CH3N(C)CHC(ads) → CH3NC(ads) + CHC(ads) on Co(0001) by harmonic transition-state theory on r2SCAN+rVV10//rev-vdW-DF2 (remark: the same calculation in rev-vdW-DF2 missed its lab check on barriers) → log₁₀ of the forward rate constant kf (s⁻¹) at 200 °C 0.9, log₁₀ of the forward rate constant kf (s⁻¹) at 300 °C 3.1, log₁₀ of the forward rate constant kf (s⁻¹) at 400 °C 4.6, log10 of the reverse reaction rate per site in s⁻¹ at unit coverages and 300 °C -1.1
SiHF3* -> SiHF2* + F* on RhSi(011) with the MnP structure, Si-terminated, in the b < a < c setting by harmonic transition-state theory on RPBE//rev-vdW-DF2 (remark: only an estimate, as no saddle converged; the reactant is unbound in this method, so this means little) → log₁₀ of the forward rate constant kf (s⁻¹) at 200 °C 9.8, log₁₀ of the forward rate constant kf (s⁻¹) at 300 °C 10.1, log₁₀ of the forward rate constant kf (s⁻¹) at 400 °C 10.2
the reaction Ru(C6H6)(chd)* → Ru(chd)* + C6H6* on Al-terminated RuAl(100), chd: 1,3-cyclohexadiene by harmonic transition-state theory on rev-vdW-DF2 (remark: this method missed its lab check on barriers; only an estimate, as no saddle converged) → log₁₀ of the forward rate constant kf (s⁻¹) at 200 °C -2.8, log₁₀ of the forward rate constant kf (s⁻¹) at 300 °C -0.1, log₁₀ of the forward rate constant kf (s⁻¹) at 400 °C 1.9, log10 of the reverse reaction rate per site in s⁻¹ at unit coverages and 300 °C -21.4, log10 of the reaction probability per incident gas molecule at 300 °C -12.2
the reaction CCHCHCHCCHO* + O* → CCCHCHCCHO* + OH* on Mo(111) by harmonic transition-state theory on r2SCAN+rVV10//rev-vdW-DF2 (remark: the same calculation in rev-vdW-DF2 missed its lab check on barriers) → 200 °C forward rate constant per site at unit coverages, log10(k/s⁻¹) 2.2, 300 °C forward rate constant per site at unit coverages, log10(k/s⁻¹) 4.0, 400 °C forward rate constant per site at unit coverages, log10(k/s⁻¹) 5.4, log10 of the reverse reaction rate per site in s⁻¹ at unit coverages and 300 °C 2.9
MoO(NH2)(OH)_ads → MoO(NH2)_ads + OH_ads on Mo2N(001) (β phase, Mo/N surface termination) by harmonic transition-state theory on optB88-vdW//rev-vdW-DF2 (remark: the same calculation in rev-vdW-DF2 missed its lab check on barriers) → log₁₀ of the forward rate constant kf (s⁻¹) at 200 °C 9.3, log₁₀ of the forward rate constant kf (s⁻¹) at 300 °C 10.1, log₁₀ of the forward rate constant kf (s⁻¹) at 400 °C 10.6, log10 of the reverse reaction rate per site in s⁻¹ at unit coverages and 300 °C 10.0
the reaction SiCl2I2* → SiClI2* + Cl* on Si-terminated CoSi2(111) by harmonic transition-state theory on r2SCAN+rVV10//rev-vdW-DF2 (remark: the same calculation in rev-vdW-DF2 missed its lab check on barriers) → log₁₀ of the forward rate constant kf (s⁻¹) at 200 °C 1.2, log₁₀ of the forward rate constant kf (s⁻¹) at 300 °C 3.4, log₁₀ of the forward rate constant kf (s⁻¹) at 400 °C 4.9, log10 of the reverse reaction rate per site in s⁻¹ at unit coverages and 300 °C -6.8, log10 of the reaction probability per incident gas molecule at 300 °C -9.2
CH2N* → CH2* + N* on the Al-terminated Al3Ta(110) surface by harmonic transition-state theory on optB88-vdW//rev-vdW-DF2 (remark: the same calculation in rev-vdW-DF2 missed its lab check on barriers) → log₁₀ of the forward rate constant kf (s⁻¹) at 200 °C 1.1, log₁₀ of the forward rate constant kf (s⁻¹) at 300 °C 3.3, log₁₀ of the forward rate constant kf (s⁻¹) at 400 °C 4.8, log10 of the reverse reaction rate per site in s⁻¹ at unit coverages and 300 °C 0.3
the reaction Al(CH3CH(CH2)CH3)3I* → Al(CH3CH(CH2)CH3)2I* + CH3CH(CH2)CH3* on Al-terminated θ-CuAl2(001) by harmonic transition-state theory on optB88-vdW//rev-vdW-DF2 (remark: the same calculation in rev-vdW-DF2 missed its lab check on barriers; only an estimate, as no saddle converged) → log₁₀ of the forward rate constant kf (s⁻¹) at 200 °C 9.5, log₁₀ of the forward rate constant kf (s⁻¹) at 300 °C 10.1, log₁₀ of the forward rate constant kf (s⁻¹) at 400 °C 10.6, log10 of the reverse reaction rate per site in s⁻¹ at unit coverages and 300 °C 5.7
the reaction CH3C(CH)CHC(CH2)CH3* + O* → CH3C(CH)CHC(CH)CH3* + OH* on Ru(10-15) by harmonic transition-state theory on RPBE//rev-vdW-DF2 → 200 °C forward rate constant per site at unit coverages, log10(k/s⁻¹) -2.2, 300 °C forward rate constant per site at unit coverages, log10(k/s⁻¹) 0.4, 400 °C forward rate constant per site at unit coverages, log10(k/s⁻¹) 2.3, log10 of the reverse reaction rate per site in s⁻¹ at unit coverages and 300 °C 0.2
reaction Mo(CH3NCH2)(N(CH3)2)3* → Mo(N(CH3)2)3* + CH3NCH2* on Si-terminated hexagonal MoSi2(10-11) by harmonic transition-state theory on rev-vdW-DF2 (remark: this method missed its lab check on barriers; no saddle, as the path falls straight to the products) → log₁₀ of the forward rate constant kf (s⁻¹) at 200 °C 12.8, log₁₀ of the forward rate constant kf (s⁻¹) at 300 °C 13.0, log₁₀ of the forward rate constant kf (s⁻¹) at 400 °C 13.1, log10 of the reverse reaction rate per site in s⁻¹ at unit coverages and 300 °C 1.3
CHCHO(ads) → HCO(ads) + CH(ads) on Ir(111) by harmonic transition-state theory on rev-vdW-DF2 (remark: this method missed its lab check on barriers) → log₁₀ of the forward rate constant kf (s⁻¹) at 200 °C 7.0, log₁₀ of the forward rate constant kf (s⁻¹) at 300 °C 8.1, log₁₀ of the forward rate constant kf (s⁻¹) at 400 °C 8.8, log10 of the reverse reaction rate per site in s⁻¹ at unit coverages and 300 °C 3.7
step in which adsorbed RhCl2 and adsorbed H react to give adsorbed RhCl and adsorbed HCl on Rh(111) by harmonic transition-state theory on rev-vdW-DF2 (remark: this method missed its lab check on barriers; only an estimate, as no saddle converged) → 200 °C forward rate constant per site at unit coverages, log10(k/s⁻¹) -4.5, 300 °C forward rate constant per site at unit coverages, log10(k/s⁻¹) -1.1, 400 °C forward rate constant per site at unit coverages, log10(k/s⁻¹) 1.2, log10 of the reverse reaction rate per site in s⁻¹ at unit coverages and 300 °C 12.0